According to r2SCANh, chalcopyrite AgAlS2 (space group I-42d, No. 122) (remark: without LO-TO splitting) has a highest zone-center phonon frequency of 445 cm-1. According to DFT-r2SCAN, a (131)-oriented surface of La-Ni-Pt compound LaNi4Pt (space group Cmmm, No. 65) has a surface energy of 1.82 J/m2.